harmonic transition-state theory on RPBE//rev-vdW-DF2 run on c-[C(CHCH)CHCHCHCHCH]* + O* → c-[C(CHCH)CCHCHCHCH]* + OH* on Ru(10-15) finished: log10 of the forward rate constant in s⁻¹ (200 °C, per site at unit coverages) = -6.4, log10 of the forward rate constant in s⁻¹ (300 °C, per site at unit coverages) = -2.9, log10 of the forward rate constant in s⁻¹ (400 °C, per site at unit coverages) = -0.5, log10 of the backward rate constant in s⁻¹ (300 °C, per site at unit coverages) = 0.9
DD-PBE0 on HSE06 geometries run on wurtzite ZnO (P63mc), Al on Zn's site next to a vacancy of Zn, charge 0, spin 1/2, about C1 symmetry, nucleus: O with 4 Zn at 1.97 to 1.99 Å, 3.0 Å from the atom with the most spin finished: isotropic ¹⁷O hyperfine coupling a = -3.71 MHz, axial ¹⁷O hyperfine coupling b (A∥ = a + 2b) = -5.64 MHz, quadrupole coupling eQVzz/h of ¹⁷O = -0.49 MHz, net spin on the atom (in its Voronoi cell) = 0.030 electrons